First-principles data

- Sc2HfN [No. 71], -2.4% biaxial strain in the (001) plane: r2SCAN length of lattice vector a 3.224 Å, lattice parameter b 4.273 Å, lattice parameter c 10.17 Å, mass per unit volume 6.691 g/cm3, mean nearest-neighbor separation 2.185 Å, shortest N nearest-neighbour distance 2.137 Å
- Ti5Pd [No. 65], +1% uniaxial strain along [100]: r2SCAN length of lattice vector a 4.454 Å, lattice parameter b 13.83 Å, lattice parameter c 3.215 Å, mass per unit volume 5.799 g/cm3, mean nearest-neighbor separation 2.733 Å, shortest Pd nearest-neighbour distance 2.710 Å
- Y4Au3Li [No. 123]: PBEsol length of lattice vector a 3.596 Å, lattice parameter c 14.20 Å, mass per unit volume 8.626 g/cm3, mean nearest-neighbor separation 3.051 Å
- CaCuO2 [P4/mmm], +1.6% biaxial strain in the (110) plane: r2SCAN length of lattice vector a 3.852 Å, lattice parameter c 3.215 Å, mass per unit volume 4.722 g/cm3, mean nearest-neighbor separation 2.072 Å, shortest Cu nearest-neighbour distance 1.926 Å, longest Cu–X distance (X = first-shell neighbor) 1.926 Å [observed: unstrained CaCuO2 (tetragonal, P4/mmm): a = 3.85, c = 3.16 Å]